First-principles data

compound; space group; experimental value; method; result
SnWO₄; Cmcm; SnWO4 (phase not stated): formation enthalpy = -1163 kJ/mol (298 K); r2SCAN+U; formation energy -1.81 eV/atom
KLa₂NbO₆; C2/m; -; r2SCAN; formation energy -3.29 eV/atom
AgFeOF₂; Ima2; -; r2SCAN+U; volume 11.9 Å³/atom
epsilon-NbN; P6₃/mmc; "NbN (hexagonal): density = 8.43 g/cm³; NbN (phase not stated): cohesive energy = 347 kcal/mol, or 7.52 eV per atom"; r2SCAN; "density 8.25 g/cm³; energy above competing phases -99 meV/atom; cohesive energy 6.94 eV/atom; states at Fermi level 0.13 per eV per atom"
Ni₃Zn₂B; Immm; -; r2SCAN; volume 10.6 Å³/atom
Y₂Au₅In₃; R3̄m; -; r2SCAN; "shear modulus 18 GPa; Young's modulus 51 GPa"
Hg3O2F2; P-1; -; r2SCAN+D4; density 9.48 g/cm³
LuNiP; P6₃/mmc; -; r2SCAN; calculated band gap 0.00 eV
ZrAl₄C₄; P3̄m1; -; r2SCAN; bulk modulus 185 GPa
Gd₃Pt₅Se; I4/mmm; -; r2SCAN; formation energy -1.30 eV/atom
B2 PbS; -; PbS (phase not stated): band gap = 0.41 eV (bulk value); HSE06; calculated band gap 0.00 eV
NaRuIrO₆; P312; -; r2SCAN+rVV10; net magnetic moment 0.00 μB/atom